DFT results

| formula | symmetry | theory | result |
|---|---|---|---|
| (12-32)-oriented rhombohedral perovskite praseodymium aluminate surface | - | r²SCAN | surface energy 1.67 J/m2 |
| MgRe2N4 | Pnnm | r²SCAN | formation energy -0.54 eV/atom |